Computed values

## trigonal Al₂AsCaIn [P3m1]
revPBE results
remark: doubtful: it includes the strain energy of another functional's geometry
enthalpy of formation: -0.24 eV atom⁻¹

## MgZnSe2 [P3m1]
PBE+D3(BJ)+U results
volume: 24.0 Å^3/atom

## SnSiGe2 [P-4m2]
r²SCAN results
average DOS within approximately ±0.4 eV of the Fermi level: 0.032 states/eV per atom

## cubic AgNi [Pm3̄m], (110) surface plane, d_slab = 12.7 Å
GGA-PBEsol results
remark: doubtful
spin polarization near the Fermi level: -69.77 %

## tetragonal ordered AlP₀.₅Sb₀.₅ [P4̄m2], neutral point defect Sb_P, 32-atom simulation cell
GGA-PBE results
avg. 1NN radial relaxation around the defect (+ outward, − inward): 0.223 Å
largest displacement of a host atom: 0.223 Å

## rhombohedral GeS₂Sb₂Te₂ [R3m], nanosheet, 1 ML
HSE results
electron affinity (EA): 4.91 eV

## orthorhombic AuBiK₂ [Cmcm]
MACE-MPA-0 (machine-learned potential) results
volume: 36.8 Å^3/atom

## rhombohedral ordered MgSn₀.₅Ge₀.₅O₃ [R3]
GGA-PBEsol results
hole effective mass (harmonic mean over directions): 2.021 m₀
G_VRH: 100.1 GPa
modulus of elasticity (Hill average): 253.5 GPa
elastic modulus C11: 324.6 GPa
elastic modulus C12: 124.3 GPa
elastic modulus C13: 108.1 GPa